thenardite (Na2SO4), S-site vanadium, x_V = 25% by DFT-LDA → unit cell dimension a 5.885 Å, cell length b 9.615 Å, cell parameter along the c axis 12.17 Å, ⟨dNN⟩ (dopant site, 4-fold coordination) 1.699 Å, volume change per atom 3.144 %
ZnTe, Zn-site In (InZn), sublattice concentration 1/16 by DFT (PBE) → unit cell dimension a 6.234 Å, ⟨dNN⟩ (dopant site, 4-fold coordination) 2.944 Å, volume change per atom 2.670 %